* Zr3TiAs4 (space group P3m1), (11-20) surface, 7.5 Å film: DFT (PBEsol) theoretical bandgap energy 0.00 eV
* intermetallic La2Pt3InGa4 (space group P-4m2, #115): DFT (r2SCAN) lattice constant a 4.348 angstrom, lattice constant c 10.74 angstrom
* Ta3CSe3 (space group R-3, #148), two-dimensional structure, 1 ML: HSE06+D3(BJ) (remark: doubtful) theoretical bandgap energy 0.29 eV
* intermetallic ScPdSn (space group P-62m, #189): MS2 DOS near EF (about ±0.4 eV) 0.375 states/eV per atom
* Bi2Si3O9 (space group P63/m): PBEsol+D3 (remark: doubtful: it includes the strain energy of another functional's geometry) E_f -2.30 eV/atom
* Ca6Mg3Cu11AuGa9 (space group C222, #21): hybrid DFT (HSE06) DOS near EF (about ±0.4 eV) 0.376 states/eV per atom
* ordered CdSi0.5Ge0.5P1.5As0.5 (space group P1, #1): hybrid DFT (HSE06) modulus of rigidity (Hill average) 39.57 GPa, isotropic Young's modulus in the Voigt–Reuss–Hill (VRH) scheme 100.9 GPa, ΔH_mix relative to Cd2Si2P3As (C2) and Cd2Ge2P3As (C2) 0.014 meV/atom, Voigt-Reuss-Hill Poisson ratio ν_VRH 0.275, longitudinal sound speed in the polycrystalline material 5.289 km s⁻¹, polycrystalline transverse sound velocity 2.948 km s⁻¹
* CoPdSi (cobalt palladium silicide) (space group P4/nmm, #129): r2SCAN+rVV10 DOS near EF (about ±0.2 eV) 0.682 states/eV per atom
* intermetallic Ru2Co3 (space group C2/m, #12), (100)-oriented surface, 10.9 Å thick: mBEEF (remark: doubtful: it includes the strain energy of another functional's geometry) surface energy per unit area 2.69 J m-2
* intermetallic BaAuIn3 (space group Fmm2, #42): PET-OMAD-S (machine-learned potential) volume 27.0 Å3/atom
* intermetallic MgPd2Cu (space group P4/mmm, #123), neutral interstitial B, supercell of 32 atoms: DFT (r2SCAN) max. displacement of host atoms 0.316 angstrom
* gadolinium zirconate pyrochlore: HISS theoretical largest Eg near the Fermi energy 5.476 eV, theoretical electronic gap between occupied and empty levels 5.476 eV, largest local spin magnetic moment μ_spin 6.931 μ_B